Calculated properties

| Crystal | Symmetry | System | Method | Theoretical E_gap [eV] |
|---|---|---|---|---|
| trigonal Ga2AlP2As | P3m1 | under uniaxial strain of +2% in the [1-100] direction, other dimensions fixed | GGA-PBEsol | 1.20 |
| antifluorite Be2C | - | - | HSE06 | 1.91 |
| orthorhombic BaSrZr2O6 | Pmm2 | under uniaxial strain of -3% in the [100] direction, other dimensions fixed | GLLB-SC | 6.44 |
| trigonal Zn4SSe2Te | P3m1 | +1.6% biaxial strain parallel to (0001) | HSE06@PBE | 1.24 |